Compound	System	Method	Remark	Result
bare TiN(100)	reaction C3H7Cl2Si* + H2 → C3H8Cl2Si + H* at a full inhibitor layer of trichloro(propyl)silane (bound by Si(nPr)Cl3 → SiC3H7Cl2* + Cl*; 1.7 per nm²), 1.78 nm² cell	rev-vdW-DF2//r2SCAN+rVV10	r2SCAN+rVV10 missed its lab check on layers' densities and losses	transition-state energy relative to the adsorbed state 1.32 eV; transition-state energy referenced to the reactants at infinite separation 1.05 eV; reaction energy from the separated reactants to the adsorbed products 0.63 eV; reaction energy between isolated reactants and isolated products 1.98 eV; desorption energy E_des of the gas-phase product 1.36 eV
a-HfO2 with a surface OH coverage of 6.7 per nm²	reaction O-H* + InMe3 → O-InMe2* + CH4 (InMe3 = trimethylindium) at a full inhibitor layer of (dimethylamino)trimethylsilane (bound by SiMe3(NMe2) + H* → SiC3H9* + C2H7N; 2.5 per nm²), in-plane cell area 1.19 nm², pressure of the gas 10 Pa	transition-state theory on optB88-vdW//r2SCAN+rVV10	not checked against measurements; one patch of a glass that a learned potential made; with estimated vibrations	Arrhenius activation energy of the reaction from the adsorbed state at 250 °C 0.49 eV; log10 of the rate constant from the adsorbed state in s⁻¹ at 250 °C 8.5; log10 of the reverse rate constant in s⁻¹ at 250 °C 0.8; log10 of the reaction probability at 250 °C -6.4
β-Si3N4(0001) with 6.0 Cl and 6.0 NH per nm²	reaction N-H* + RuO4 → N-RuO3(OH)*, 1.50 nm² cell	r2SCAN+rVV10	-	q_Bader of the reacting N atom at the transition state -2.21 e; q_Bader of the reacting H atom at the transition state 0.62 e; q_Bader of the reacting Ru atom at the transition state 2.34 e; q_Bader of the reacting O atom at the transition state -0.98 e
W(110), with half a layer of O in threefold hollows (2×1)	reaction MoCl5 → MoCl4* + Cl* at a full inhibitor layer of (dimethylamino)trimethylsilane (bound by SiMe3(NMe2) → SiC3H9* + C2H6N*; 1.2 per nm²), 1.70 nm² cell, gas at 10 Pa	transition-state theory on optB88-vdW//r2SCAN+rVV10	not checked against measurements; its electronic state is in doubt; with estimated vibrations	log10 of the reverse rate constant in s⁻¹ at 400 °C 4.7
disordered RuO2 layer on Ru(0001), with 3.8 OH per nm² (a model of ruthenium's native oxide)	reaction RuCpEt(CO)2 → Ru(C5H5)Et(CO)* + CO* (RuCpEt(CO)2 = dicarbonyl(cyclopentadienyl)(ethyl)ruthenium), 1.57 nm² cell	rev-vdW-DF2//r2SCAN+rVV10	not checked against measurements; its electronic state is in doubt; one patch of a glass that a learned potential made	reaction energy from the separated reactants to the adsorbed products -0.29 eV
clean (100) facet of Cu	reaction Hf(NMe2)4 → Hf(NMe2)3* + NMe2* (Hf(NMe2)4 = tetrakis(dimethylamido)hafnium) at a full inhibitor layer of butanethiol (bound by BuSH → C4H9S* + ½ H2; 5.9 per nm²), in-plane cell area 1.01 nm², pressure of the gas 10 Pa	transition-state theory on r2SCAN+rVV10	not checked against measurements; a surface atom is drawn up, over an unknown barrier; from a constrained structure, not a true saddle; its electronic state is in doubt; the final products' energy is unknown; with estimated vibrations	base-10 logarithm of the per-site net rate in s⁻¹ at 150 °C, assuming no competing reactions -48.1; base-10 logarithm of the per-site net rate in s⁻¹ at 250 °C, assuming no competing reactions -40.0; base-10 logarithm of the per-site net rate in s⁻¹ at 350 °C, assuming no competing reactions -34.4
wurtzite CoO(0001) with 5.7 bridging OH per nm² (a model of cobalt's native oxide)	MoO2Cl2 adsorbed on a full inhibitor layer of aniline (bound by aniline + OH* → C6H6N* + H2O; 3.6 per nm²), 1.40 nm² cell	transition-state theory on rev-vdW-DF2//r2SCAN+rVV10	not checked against measurements; this method nearly closes the oxide's gap; with estimated vibrations	Arrhenius activation energy of molecular desorption at 400 °C 1.83 eV; decadic logarithm of the molecular desorption rate constant in s⁻¹ at 250 °C 0.2; decadic logarithm of the molecular desorption rate constant in s⁻¹ at 400 °C 4.2; decadic logarithm of the molecular desorption rate constant in s⁻¹ at 550 °C 6.7
clean (0001) facet of Ru	reaction Ir(MeCp)(chd) → C12H14Ir* + H* (by C-H scission; Ir(MeCp)(chd) = (1,3-cyclohexadiene)(methylcyclopentadienyl)iridium), 1.01 nm² supercell	r2SCAN+rVV10	not checked against measurements	reaction energy to the adsorbed products relative to the separated reactants (annealed surface) -3.92 eV